First-principles data

r2SCAN predicts that Na on Pd's site in Pd2Si [P-62m] (the lowest of the inequivalent sites) has a Bader charge on Na of 0.79 e, a Na site moment, m(Na) of 0 μB, a trace of the relaxation volume tensor of 5.1 Å³, a shortest sodium-palladium distance of 2.78 Å and a shortest sodium-silicon distance of 2.80 Å.
r2SCAN gives Na_i in amorphous HfAl2O5 (q = +1, average of the lowest-energy sites of the cells) (remark: a learned potential made the glass) a Bader charge of Na of 0.88 e and a total spin magnetic moment of 0.0 μB.